Calculated properties

orthorhombic Sc11Mg9Ni4 (Cmmm) by r2SCAN+rVV10 (remark: the magnetic order is undecided) -> maximum on-site magnetic moment 0.32 Bohr magnetons, spontaneous magnetization 0.00 T, magnitude of the spin polarization at the Fermi level 0.00 %, energy change from FM to the most stable non-FM ordering -1 meV per magnetic atom
MgTi5Ga3 (P63/mcm) by r2SCAN (remark: the magnetic order is undecided) -> maximum on-site magnetic moment 0.32 Bohr magnetons, spontaneous magnetization 0.00 T, magnitude of the spin polarization at the Fermi level 0.00 %, energy change from FM to the most stable non-FM ordering -1 meV per magnetic atom
tetragonal Cd3Zn12RuSe16 (I-42m) by r2SCANh -> maximum on-site magnetic moment 1.33 Bohr magnetons, spontaneous magnetization 0.03 T
tetragonal Ca47MnSn16O16 (I4/mmm) by r2SCAN (remark: the magnetic order is undecided) -> maximum on-site magnetic moment 4.18 Bohr magnetons, spontaneous magnetization 0.03 T, energy change from FM to the most stable non-FM ordering -1 meV per magnetic atom
CsCl-type GdAl (Pm-3m) by r2SCAN -> maximum on-site magnetic moment 7.28 Bohr magnetons, spontaneous magnetization 0.00 T, magnitude of the spin polarization at the Fermi level 0.00 %, energy change from FM to the most stable non-FM ordering -57 meV per magnetic atom
triclinic Y16PdAl15O48 (P-1) by PBEsol (remark: the magnetic order is undecided) -> maximum on-site magnetic moment 0.51 Bohr magnetons, spontaneous magnetization 0.01 T, energy change from FM to the most stable non-FM ordering 0.0 meV per magnetic atom
hexagonal Sc2HfTaN4 (P-6m2) by r2SCAN (remark: the magnetic order is undecided) -> maximum on-site magnetic moment 0.13 Bohr magnetons, spontaneous magnetization 0.07 T, magnitude of the spin polarization at the Fermi level 42 %
CaNi5As2 (Immm) by r2SCAN (remark: the magnetic order is undecided) -> maximum on-site magnetic moment 0.24 Bohr magnetons, spontaneous magnetization 0.09 T, magnitude of the spin polarization at the Fermi level 11 %, energy change from FM to the most stable non-FM ordering 2 meV per magnetic atom
rhombohedral Au8Sc7CrS16 (R-3m) by r2SCANh -> maximum on-site magnetic moment 2.84 Bohr magnetons, spontaneous magnetization 0.00 T, energy change from FM to the most stable non-FM ordering -2 meV per magnetic atom
Ba8Sr7ZrO4(O2)14 (P1) by r2SCAN -> maximum on-site magnetic moment 0.65 Bohr magnetons, spontaneous magnetization 0.00 T, energy change from FM to the most stable non-FM ordering -10 meV per magnetic atom
rhombohedral lanthanum ferroborate (LaFe3(BO3)4) (R32) by r2SCAN+U -> maximum on-site magnetic moment 4.03 Bohr magnetons, spontaneous magnetization 0.00 T, energy change from FM to the most stable non-FM ordering -18 meV per magnetic atom
Sc10Bi3Te3 (P-62m) by r2SCAN+rVV10 -> maximum on-site magnetic moment 0.30 Bohr magnetons, spontaneous magnetization 0.00 T, magnitude of the spin polarization at the Fermi level 0.00 %, energy change from FM to the most stable non-FM ordering -10 meV per magnetic atom